Computed values

| formula | space group | case | functional | result |
|---|---|---|---|---|
| TaRu₇ | P6̄m2 | - | DFT (PBEsol) | lowest zone-center optical phonon frequency (negative if imaginary) 48.34 cm-1; phonon-limited basal-plane resistivity at 300 K 11.48 μΩ·cm; phonon resistivity ρph parallel to c at T = 300 K 27.76 μΩ·cm; dimensionless electron–phonon coupling λel-ph 0.614; conduction-electron mean free path at 300 K 5.933 nm |
| ordered In₀.₂Al₀.₈Sb | I4̄m2 | biaxially strained by -1.6% in the (001) plane | DFT (r2SCAN) | lowest zone-center optical phonon frequency (negative if imaginary) 41.78 cm-1; relative permittivity εr (electronic contribution, averaged over directions) 10.82; orientationally averaged refractive index in the long-wavelength limit 3.289 |